Computed values

| Crystal | Symmetry | Theory | Free-carrier plasma frequency [eV] | vF,rms [×10⁵ m/s] | Bulk resistivity × electron mean free path [×10⁻¹⁶ Ω m²] | Minimum plasma energy ħω_p [eV] | Drude plasma energy (maximum over directions) [eV] | Best-axis ρλ [×10⁻¹⁶ Ω m²] |
|---|---|---|---|---|---|---|---|---|
| Zr2V3Pt | No. 194 | r2SCAN meta-GGA | 2.49 | 2.36 | 20.1 | 2.24 | 2.93 | 14.7 |